the study of doping limits (r²SCAN, against HSE06's band edges) gives Ag2ZnSnS4 (silver zinc tin sulfide) in I-42m, No. 121 a n-type doping limit below the conduction-band bottom of 0.215 eV and a p-type doping limit above the valence-band top of 0.06 eV.
the study of doping limits (r²SCAN+rVV10, against HSE06's band edges) gives GeSi2Se6 in Fdd2, No. 43 a n-type doping limit below the conduction-band bottom of 0.454 eV.
the study of doping limits (r²SCAN, against HSE06's band edges) predicts that Ba2AgScO4 in P4/mmm has a n-type doping limit below the conduction-band bottom of 0.858 eV and a p-type doping limit above the valence-band top of 0.64 eV.
the study of doping limits (r²SCAN+rVV10, against HSE06's band edges) gives SrMg2As2 (strontium magnesium arsenide) in P-3m1, No. 164 a n-type doping limit below the conduction-band bottom of -0.40 eV and a p-type doping limit above the valence-band top of -0.24 eV.
the study of doping limits (r²SCAN, against HSE06's band edges) gives stannite CuZn2InS4 in I-42m a n-type doping limit below the conduction-band bottom of 0.44 eV and a p-type doping limit above the valence-band top of 0.43 eV.
the study of doping limits (r²SCAN, against HSE06's band edges) gives Mg2Ge2As3P in C2, No. 5 a n-type doping limit below the conduction-band bottom of 0.24 eV and a p-type doping limit above the valence-band top of 0.21 eV.
the study of doping limits (r²SCAN, against HSE06's band edges) gives SrCaSn intermetallic in Pnma, No. 62 a n-type doping limit below the conduction-band bottom of -0.75 eV and a p-type doping limit above the valence-band top of -0.58 eV.
the study of doping limits (r²SCAN+rVV10, against HSE06's band edges) gives Cs2Zn3S4 (cesium zinc sulfide) in Ibam, No. 72 a n-type doping limit below the conduction-band bottom of 0.97 eV, a p-type doping limit above the valence-band top of 0.57 eV and a higher doping limit of 0.97 eV.